First-principles data

crystal, symmetry, theory, result
B4Mo2Zr, Immm, DFT (r2SCAN), magnitude of e²qQ/h at the Mo site 2.68 MHz; highest-frequency Mo NQR line 0.728 MHz
BaPd2In2, I4/mmm, DFT (r2SCAN), magnitude of e²qQ/h at the Pd site 115 MHz; highest-frequency Pd NQR line 34.4 MHz; V_zz at the In nucleus 3.27 ×10²¹ V/m²; asymmetry parameter η of the In EFG tensor 0.00; magnitude of e²qQ/h at the In site 61.0 MHz; highest-frequency In NQR line 10.2 MHz